compound & symmetry & case & method & remark & result \\
\hline
alpha-Sn & Fd-3m & - & PBE & doubtful & density of states N(E) averaged over approximately EF ± 0.2 eV 0.065 states/eV per atom \\
monoclinic Cs3KPb2O6 & Pm & - & SevenNet-0 (machine-learned potential) & - & ΔHf -1.24 eV per atom \\
monoclinic Ni3In2Bi2 & C2/m & (001) slab, 10.5 Å film & r²SCAN+SOC & - & density of states N(E) averaged over approximately EF ± 0.2 eV 0.485 states/eV per atom \\
rhombohedral CdCl2 & R-3m & sheet, 2 layers & vdW-DF-cx & - & electron affinity (EA) 3.99 eV \\
Nb5S8 & C2/m & sheet, 1 layer & LDA & doubtful & density of states N(E) averaged over approximately EF ± 0.2 eV 0.347 states/eV per atom \\
Ta4CN & P21/m & - & PET-OMat-S (machine-learned potential) & - & volume 13.7 Å³/atom \\
cubic perovskite BaZrO3 & - & Fe at the Zr position, 14.3% Fe & LAK & doubtful: the run may have ended in a false, metastable or unconverged electronic or spin state & total spin moment ms of the cell 2 Bohr magnetons; highest spin moment of any atom 2.029 Bohr magnetons \\
IrNiGe2 & Pmn21 & (100) surface, 7.3 Å film & r²SCAN & - & density of states N(E) averaged over approximately EF ± 0.2 eV 0.578 states/eV per atom \\
MoSeS & C2/m & - & optB86b-vdW & doubtful & effective mass of electrons 0.56 m_0 \\
hexagonal ordered Ge1.5Si1.5N4 & P-6 & neutral vacant N site (next to 2 Ge and 1 Si), 28-atom cell & LDA & doubtful & total spin moment ms of the cell 0.333 Bohr magnetons; highest spin moment of any atom 0.096 Bohr magnetons \\
PdNiGe2 & Pmc21 & (010) surface, 12.0 Å film & PBEsol & - & surface energy 1.71 J/m² \\
orthorhombic ordered Zr0.25Ti0.75O2 & C222 & neutral vacant O site (site 3 of 3), 36-atom cell, from the pure elements & r²SCAN & doubtful: it includes the strain energy of another functional's geometry & formation enthalpy 5.58 eV \\